r2SCAN run on Ge2Mg2STe3 [P4/mmm] finished: formation energy = -0.54 eV per atom
PBEsol run on MgCu3S2Se2 [R3m] finished: near-Fermi-level density of states (DOS, window half-width ≈ 0.2 eV) = 0.681 states/eV per atom
evGW0@r²SCAN run on HfSi3C4 [Amm2], Amm2 order finished: median optical transition energy = 6.293 eV
PBEsol run on MgGeTeO6 [No. 149] finished: average volume per atom = 10.9 Å³/atom
revTPSS run on LaGaAsBi [No. 20] (remark: doubtful) finished: near-Fermi-level density of states (DOS, window half-width ≈ 0.2 eV) = 0.055 states/eV per atom
PBEsol run on FeCo6Pt7 [No. 12], +2% biaxial strain parallel to (001) finished: net spin moment = 1.19 μB/atom
optB88-vdW run on Sc4Pt3Zn [P4/mmm] finished: near-Fermi-level density of states (DOS, window half-width ≈ 0.2 eV) = 0.604 states/eV per atom
HSE06+D3(BJ) run on CdI2-type SiS2 [No. 164] finished: calculated minimum vertical band gap = 2.877 eV, median optical transition energy = 7.471 eV